Simulation summary

compound; case; functional; remark; solution energy (taking up bixbyite Lu2O3 and giving off monoclinic HfO2) [eV per Lu]
freestanding (001)-oriented HfO2 thin film 6 cation layers thick, cut from the ferroelectric orthorhombic Pca2_1 phase; polar c axis, 1×2 cell, 2 OH⁻ on the P+ face and 2 H⁺ on the P− face, 2 Lu_Hf + 1 V_O per 52 Å² cell, Lu in the outermost cation layer of the P− face; one-shot HSE06 on r2SCAN+rVV10 orbitals and geometries; not checked against measurements; -0.212